DFT results

At the harmonic transition-state theory on RPBE//rev-vdW-DF2 level, loss of one Br atom from adsorbed SiBrCH3 to the surface, forming SiCH3* and Br*, on Si-terminated Mo3Si(110) shows a log10 k_fwd (s⁻¹) at 200 °C of 10.8, a log10 k_fwd (s⁻¹) at 300 °C of 11.2, a log10 k_fwd (s⁻¹) at 400 °C of 11.5 and a log10(k_rev/s⁻¹) at 300 °C, per site at unit coverages of 9.5.
At the harmonic transition-state theory on rev-vdW-DF2 level, the surface reaction SiI2CH3(a) → SiICH3(a) + I(a) on the Si termination of hexagonal MoSi2(10-11) (remark: this method missed its lab check on barriers; the surface itself rearranges) shows a log10 k_fwd (s⁻¹) at 200 °C of 11.3, a log10 k_fwd (s⁻¹) at 300 °C of 11.6, a log10 k_fwd (s⁻¹) at 400 °C of 11.8 and a log10(k_rev/s⁻¹) at 300 °C, per site at unit coverages of 4.1.
According to harmonic transition-state theory on rev-vdW-DF2, the dissociation of an adsorbed C6 chain into CCCCC* and C* on the Mo(321) surface (chain-C6: a chain of bare carbon atoms) (remark: this method missed its lab check on barriers) has a log10 k_fwd (s⁻¹) at 200 °C of 1.1, a log10 k_fwd (s⁻¹) at 300 °C of 3.1, a log10 k_fwd (s⁻¹) at 400 °C of 4.6 and a log10(k_rev/s⁻¹) at 300 °C, per site at unit coverages of 0.3.
At the harmonic transition-state theory on rev-vdW-DF2 level, the reaction Si3H8* → SiH3SiH2SiH2* + H* on Ni/Si-terminated NiSi(111) (remark: this method missed its lab check on barriers) shows a log10 k_fwd (s⁻¹) at 200 °C of 12.4, a log10 k_fwd (s⁻¹) at 300 °C of 12.3, a log10 k_fwd (s⁻¹) at 400 °C of 12.2, a log10(k_rev/s⁻¹) at 300 °C, per site at unit coverages of 2.9 and a base-10 logarithm of the reactive sticking coefficient at 300 °C of -0.1.
According to harmonic transition-state theory on optB88-vdW//rev-vdW-DF2, H loss from adsorbed SiH4 to give SiH3* and H* on Co/Si-terminated CoSi(100) with 20.5 atoms/nm² of predeposited Co (1.17 nm² cell) (remark: the same calculation in rev-vdW-DF2 missed its lab check on clean surfaces' barriers; it may split as it lands; the barrier may be too low, as DFT didn't follow the whole path) has a log10 k_fwd (s⁻¹) at 200 °C of 12.6, a log10 k_fwd (s⁻¹) at 300 °C of 12.6 and a log10 k_fwd (s⁻¹) at 400 °C of 12.6.
At the harmonic transition-state theory on r²SCAN+rVV10//rev-vdW-DF2 level, the reaction Si(CH3)(OC(CH3)(CHC(CH3)(O)))* → acac* + SiCH3* on Cu(111) (acac: acetylacetonate) (remark: the same calculation in rev-vdW-DF2 missed its lab check on barriers) shows a log10 k_fwd (s⁻¹) at 200 °C of 6.1, a log10 k_fwd (s⁻¹) at 300 °C of 7.2, a log10 k_fwd (s⁻¹) at 400 °C of 8.0 and a log10(k_rev/s⁻¹) at 300 °C, per site at unit coverages of 9.9.
According to harmonic transition-state theory on r²SCAN+rVV10//rev-vdW-DF2, the reaction Ir(EtCp)(chd)* → Ir(cyclo[CH2CHCHCHCHCH])(EtCp)* + H* on Ir(111) precovered with 7.4 O per nm² (1.61 nm² cell, chd: 1,3-cyclohexadiene) (remark: the same calculation in rev-vdW-DF2 missed its lab check on clean surfaces' barriers; includes a transfer of charge that depends on the cell, and is probably overstated; an adsorbed state may be short-lived; may be too fast, as any rise to the separated fragments isn't counted) has a log10 k_fwd (s⁻¹) at 200 °C of 9.5, a log10 k_fwd (s⁻¹) at 300 °C of 10.0 and a log10 k_fwd (s⁻¹) at 400 °C of 10.4.
According to harmonic transition-state theory on optB88-vdW//rev-vdW-DF2, Si(CH3)2(OC(CH3)(CHC(CH3)(O)))* → acac* + Si(CH3)2* on Co(0001) (acac: acetylacetonate) (remark: the same calculation in rev-vdW-DF2 missed its lab check on barriers) has a log10 k_fwd (s⁻¹) at 200 °C of 5.4, a log10 k_fwd (s⁻¹) at 300 °C of 6.8, a log10 k_fwd (s⁻¹) at 400 °C of 7.8 and a log10(k_rev/s⁻¹) at 300 °C, per site at unit coverages of 7.7.